Computed values

| compound | space group | system | method | result |
|---|---|---|---|---|
| magnesium sulphide | Pmmn | Bi_Mg defect (site 2 of 2), site fraction 1/24 | DFT (r2SCAN) | total magnetic moment per cell 1 μ_B |
| InSb2S4F | - | Ge_Sb defect (5-fold site) in a sheet, site fraction 1/8 | EV93 | total magnetic moment per cell 1 μ_B; largest local spin magnetic moment μ_spin 0.288 μ_B |